First-principles data

When Hf1 Sb1 Se4 (space group #12) is calculated with r²SCAN+rVV10, the elastic constant (C46) is -14.3 GPa.
We ran r²SCAN+rVV10 on C13H12O3 (space group #4) and found that its elastic constant (C11) is 26.5 GPa, its elastic constant (C12) is 8.3 GPa, its elastic constant (C13) is 10.3 GPa, its elastic constant (C22) is 22.4 GPa, its elastic constant (C23) is 8.5 GPa and its elastic constant (C33) is 14.9 GPa.
When Ca2 Pd6 Sn1 (space group #12) is calculated with r²SCAN, the elastic constant (C11) is 153 GPa, the elastic constant (C12) is 75.3 GPa, the elastic constant (C13) is 79.3 GPa, the elastic constant (C22) is 159 GPa, the elastic constant (C23) is 91.9 GPa and the elastic constant (C33) is 151 GPa.
When C3H5LiO2 (space group #14) is calculated with r²SCAN+rVV10, the elastic constant (C44) is 12.4 GPa, the elastic constant (C55) is 5.9 GPa, the elastic constant (C66) is 8.1 GPa, the elastic constant (C15) is 0.4 GPa, the elastic constant (C25) is 0.5 GPa and the elastic constant (C35) is 0.8 GPa.
We ran r²SCAN on TaPdCu4 (space group F-43m) and found that its elastic constant (C11) is 318 GPa, its elastic constant (C12) is 143 GPa and its elastic constant (C44) is 93.0 GPa.
We ran r²SCAN on Ca2Mn2N3 (space group C2/m) and found that its elastic constant (C11) is 198 GPa, its elastic constant (C12) is 51.3 GPa, its elastic constant (C13) is 61.5 GPa, its elastic constant (C22) is 207 GPa, its elastic constant (C23) is 62.6 GPa and its elastic constant (C33) is 224 GPa.
We ran r²SCAN+U on V6O7F5 (space group P1) and found that its elastic constant (C11) is 212 GPa, its elastic constant (C12) is 143 GPa, its elastic constant (C13) is 133 GPa, its elastic constant (C22) is 264 GPa, its elastic constant (C23) is 124 GPa and its elastic constant (C33) is 309 GPa.
When Al1 Ba3 In1 Si2 (space group #44) is calculated with r²SCAN, the elastic constant (C11) is 88.7 GPa, the elastic constant (C12) is 15.2 GPa, the elastic constant (C13) is 19.3 GPa, the elastic constant (C22) is 63.1 GPa, the elastic constant (C23) is 22.9 GPa and the elastic constant (C33) is 65.0 GPa.
When Rb8ZrMo6O24 (space group C2/m) is calculated with r²SCAN, the elastic constant (C44) is 5.6 GPa, the elastic constant (C55) is 18.1 GPa, the elastic constant (C66) is 9.6 GPa, the elastic constant (C15) is 8.1 GPa, the elastic constant (C25) is 0.0 GPa and the elastic constant (C35) is -3.1 GPa.
When Cu1 Eu1 F1 Se1 (space group #129) is calculated with r²SCAN, the elastic constant (C11) is 128 GPa, the elastic constant (C12) is 35.8 GPa, the elastic constant (C13) is 51.9 GPa, the elastic constant (C33) is 88.6 GPa, the elastic constant (C44) is 27.6 GPa and the elastic constant (C66) is 24.8 GPa.
When Ca8 Ir2 Sn1 (space group #5) is calculated with r²SCAN, the elastic constant (C44) is 19.4 GPa, the elastic constant (C55) is 14.7 GPa, the elastic constant (C66) is 8.0 GPa, the elastic constant (C15) is 8.3 GPa, the elastic constant (C25) is 3.7 GPa and the elastic constant (C35) is -0.4 GPa.
When Al1 Ca2 Zn1 (space group #38) is calculated with r²SCAN, the elastic constant (C11) is 92.1 GPa, the elastic constant (C12) is 25.6 GPa, the elastic constant (C13) is 22.2 GPa, the elastic constant (C22) is 33.8 GPa, the elastic constant (C23) is 26.4 GPa and the elastic constant (C33) is 61.1 GPa.
We ran r²SCAN on B2 C1 Gd1 Rh2 (space group #139) and found that its elastic constant (C11) is 286 GPa, its elastic constant (C12) is 182 GPa, its elastic constant (C13) is 163 GPa, its elastic constant (C33) is 312 GPa, its elastic constant (C44) is 32.9 GPa and its elastic constant (C66) is 148 GPa.
We ran r²SCAN on Ca4CuIn3 (space group P4/mmm) and found that its elastic constant (C11) is 56.4 GPa, its elastic constant (C12) is 24.1 GPa, its elastic constant (C13) is 34.5 GPa, its elastic constant (C33) is 49.5 GPa, its elastic constant (C44) is 34.0 GPa and its elastic constant (C66) is 34.0 GPa.
When Ag1 C2 O6 Sc1 (space group #15) is calculated with r²SCAN, the elastic constant (C44) is 0.6 GPa, the elastic constant (C55) is 55.1 GPa, the elastic constant (C66) is 69.8 GPa, the elastic constant (C15) is 11.2 GPa, the elastic constant (C25) is 0.4 GPa and the elastic constant (C35) is 44.9 GPa.
We ran r²SCAN on H1 K1 O10 P3 Y1 (space group #2) and found that its elastic constant (C24) is 10.7 GPa, its elastic constant (C25) is 3.8 GPa, its elastic constant (C26) is 1.9 GPa, its elastic constant (C34) is 12.7 GPa, its elastic constant (C35) is 3.2 GPa and its elastic constant (C36) is 5.5 GPa.